Q: What does r2SCAN give for Sr2CaWO6(110) surface (P21/c, #14)?
A: The γ_surf is 1.1 J m-2.

Task: estimate the r2SCAN result for NiCu4Ge(11-20) surface (P-3m1, #164) (no spin).
Answer: γ_surf 1.4 J m-2

Q: What does r²SCAN+rVV10 give for Cu3ZnRuIr3Te16(10-11) surface (R-3, #148)?
A: The γ_surf is 0.7 J m-2.

Task: estimate the r2SCAN result for Ca3LaFe8As8(001) surface (C2/m, #12).
Answer: γ_surf 1.0 J m-2

Q: What does r2SCAN give for the (013) surface of Zr4Ge3Si5 (Amm2)?
A: The γ_surf is 1.5 J m-2.

Task: estimate the r2SCAN result for gamma′-Ni3Al(221) surface (Pm-3m, #221).
Answer: γ_surf 2.4 J m-2

Q: What does r²SCAN+U give for the (10-12) surface of Mg2Ni2Ta2O9 (P3c1)?
A: The γ_surf is 1.3 J m-2.

Q: What does r2SCAN give for Mg26Cd9SnTe36(112) surface (P-4m2, #115)?
A: The γ_surf is 0.5 J m-2.